r2SCAN meta-GGA run on VCrB2 [Amm2] finished: bulk modulus = 303 GPa
r2SCAN+U run on Sr3YFeO6 [R-3c] finished: bulk modulus = 112 GPa
r2SCAN meta-GGA run on Cu4AuAl [C2/m] finished: bulk modulus = 154 GPa
r2SCAN meta-GGA run on CaZrZn17 [R3m] finished: bulk modulus = 95 GPa
r2SCAN meta-GGA run on trirutile lithium hexafluorogermanate finished: bulk modulus = 59 GPa
r2SCAN meta-GGA run on Co3ZnAl2 [P4/mmm] finished: bulk modulus = 149 GPa
r2SCAN meta-GGA run on TiRh4Zn2Al [P4/mmm] finished: bulk modulus = 210 GPa
r2SCAN meta-GGA run on Zr2Ti2In [I4/mmm] finished: bulk modulus = 102 GPa
r2SCAN meta-GGA run on CaCu5 [P6/mmm] finished: bulk modulus = 104 GPa
r2SCAN meta-GGA run on Lu3SnC [Pm-3m] finished: bulk modulus = 97 GPa
r2SCAN meta-GGA run on BiCu(PO4)2 [P21/m] finished: bulk modulus = 28 GPa
r2SCAN meta-GGA run on Mg2PtAu [P4/mmm] finished: bulk modulus = 110 GPa
r2SCAN meta-GGA run on Ca2Pd4AuSn3 [P-4m2] finished: bulk modulus = 81 GPa
r2SCAN+U run on InCrO4 [Cmcm] finished: bulk modulus = 82 GPa
r2SCAN meta-GGA run on AgCu2RuF8 [P-1] finished: bulk modulus = 50 GPa
r2SCAN meta-GGA run on Sr2AgGa [Amm2] finished: bulk modulus = 30 GPa